Computed values

Compound, Symmetry, System, Functional, Remark, Result
bare Mo(110) surface, -, "bis(cyclopentadienyl)dihydridomolybdenum adsorbed on a full inhibitor layer of (dimethylamino)trimethylsilane (bound by SiMe3(NMe2) → SiC5H14N* + ½ H2; 2.0 per nm²), less one molecule per cell,, A = 1.54 nm² per cell", transition-state theory on rev-vdW-DF2//r²SCAN+rVV10, not checked against measurements; with estimated vibrations, Arrhenius parameter Ea of molecular desorption at 250 °C 2.60 eV; log10 of the molecular desorption rate constant in s⁻¹ at 150 °C -12.5; log10 of the molecular desorption rate constant in s⁻¹ at 250 °C -6.5; log10 of the molecular desorption rate constant in s⁻¹ at 350 °C -2.5
h-BN, "P6₃/mmc, hexagonal", Ni at an interstitial site (Niᵢ), r²SCAN+rVV10 with HSE06 band edges, a lower state may be missing; such peaks were too low in GaN, PL peak position for radiative electron capture by the +1 charge state 2.07 eV
Ru6 cluster adsorbed on clean TiC(100), -, "most stable configuration found, no reaction with the surface", RPBE, the same calculation in r2SCAN+rVV10 missed its lab check; rests on an intact structure that is metastable against reacting with the surface, fragmentation energy into adsorbed clusters of 3 and 3 atoms 3.67 eV
InGaZnO₄ (amorphous), -, "O atom (bonded to 3 In and 1 Zn; 2.41 Å from the defect) at interstitial H (charge -1; as H on metal; nearest metals Zn at 1.6 Å, Zn at 1.8 Å, In at 2.7 Å, In at 2.7 Å and Zn at 3.2 Å)", r²SCAN, such values missed their lab check; a learned potential made the glass; usually not the lowest form at this charge; includes a lasting rearrangement of the glass, ¹⁷O quadrupole coupling C_Q (eQV_zz/h) 3.04 MHz; quadrupole asymmetry parameter η 0.52
gaseous silanol (SiH3(OH)), -, "O atom (bonded to H and Si), in the isolated-molecule limit", RPBE ΔSCF on r²SCAN+rVV10 geometries, -, O 1s core-electron binding energy (CEBE) relative to vacuum after calibration to a single measured line 538.92 eV; O 1s CLS relative to O coordinated to 2 H in an isolated H₂O molecule -0.98 eV
the reaction Sc(CH3C(O)CHC(CH2)O)(acac)* → Sc(acac)* + CH3C(O)CHC(CH2)O* on Al/Sc-terminated Al3Sc(111), -, acac: acetylacetonate, harmonic transition-state theory on r²SCAN+rVV10//rev-vdW-DF2, the same calculation in rev-vdW-DF2 missed its lab check on barriers, "log10 kf(200 °C) in s⁻¹ -9.3; log10 kf(300 °C) in s⁻¹ -5.4; log10 kf(400 °C) in s⁻¹ -2.7; log10 of the reverse rate constant in s⁻¹ at 300 °C, per site at unit coverages -0.1"
gaseous TaCl2(OEt)⁺, -, "doublet, cation of: dichloro(ethoxo)tantalum", ωB97X-D3(BJ), -, centre-to-ligand Ta–Cl distance 2.228 Å; Ta–O distance 1.785 Å; θ_Cl-Ta-Cl 124 deg; ∠Cl–Ta–O 118 deg
am-Al₂O₃ with a surface F concentration of 7.2 at./nm², -, "surface Al atom (bonded to F and 4 O, and to P of the adsorbate; 1.8 Å below the adsorbate-free surface's top heavy atom) beside intact adsorbed PH3, surface coverage 0.90 nm⁻²", r²SCAN+rVV10, "one small patch, and a learned potential made the glass; the surface is metastable, as it has a lower form", r(Al-F) 1.83 Å; shortest Al–O bond length 1.83 Å; distance from Al to its farthest bonded O neighbor 2.05 Å; r(Al_surf–P_ads) 2.54 Å
Ir, "Fm-3m, cubic", "C_i–C_i defect pair, supercell, N_sites = 108", r²SCAN, -, C–C separation in the most stable configuration found 4.71 Å
Al(CH₃)₂* fragmentation step giving Al(CH₃)* + CH₃* on an Rh(211) slab, -, -, rev-vdW-DF2, this method missed its lab check, Ea from the adsorbed reactant 0.03 eV
calcium–arsenic neutral-atom pair in isolation, -, "classical trajectories on the repulsive branch of the lowest potential curve found, at the stated c.m. energy", scalar-relativistic CCSD(T), not checked against measurements, elastic momentum-transfer cross section Qm at 100 eV 3.95 Å²; elastic momentum-transfer cross section Qm at 300 eV 2.32 Å²; elastic momentum-transfer cross section Qm at 1000 eV 1.13 Å²; elastic momentum-transfer cross section Qm at 3000 eV 0.557 Å²
bare Ru(0001) surface, -, "MoCl5 adsorbed on a full inhibitor layer of butylphosphonic acid (bound by BuPO3H2 → PC4H10O3* + ½ H2; 5.7 per nm²), less one molecule per cell,, A = 1.57 nm² per cell", transition-state theory on r²SCAN+rVV10, "not checked against measurements; each molecule is taken to wait as the bound ion; the adsorbed precursor is ionized, so this holds only at about one per cell; the reference layer relaxed to a lower form; with estimated vibrations", "Arrhenius parameter Ea of molecular desorption at 400 °C 1.91 eV; lg(A/s⁻¹) for desorption of the undissociated molecule, T = 400 °C 16.8; log10 of the molecular desorption rate constant in s⁻¹ at 250 °C -1.5; log10 of the molecular desorption rate constant in s⁻¹ at 400 °C 2.6; log10 of the molecular desorption rate constant in s⁻¹ at 550 °C 5.2"